HISS run on ZnPS3 (P-1, #2), freestanding sheet, N = 2 layers finished: electron affinity = 2.78 eV
HISS run on SrAgTeF (P4/nmm), (100) surface, 6.4 Å film finished: electron affinity = 2.45 eV
HSE06 run on Cs2HgClBr3 (Immm, #71), (100) face, 8.2 Å thin film finished: electron affinity = 3.45 eV
HSE06 run on In5P2AsSb2 (Imm2), (100) surface, 4.4 Å film finished: electron affinity = 3.40 eV
HSE06 run on Eu2PI (R-3m, #166), (11-20) face, 4.3 Å thin film finished: electron affinity = 1.90 eV
r2SCAN run on In3BAs2Sb2 (Cm), (010) surface, 10.5 Å film finished: electron affinity = 4.03 eV
HSE12 run on Rb2Te5 (C2/m, #12), (001) face, 10.2 Å thin film finished: electron affinity = 2.37 eV
HSE06 run on Cs2CaF4 (I4/mmm), (001) surface, 7.4 Å film finished: electron affinity = 0.48 eV
PBEsol run on BaTiV2O8 (P-3m1, #164), (10-10) face, 9.5 Å thin film finished: electron affinity = 4.95 eV
HSE06@PBE run on NaMgSb (P4/nmm, #129), (101) face, 11.8 Å thin film finished: electron affinity = 3.88 eV
HSE06 run on HoOF (R-3m), (10-11) surface, 9.7 Å film finished: electron affinity = 1.59 eV
PBEsol run on Na2ZrSe3 (C2/m, #12), (010) face, 12.0 Å thin film finished: electron affinity = 4.70 eV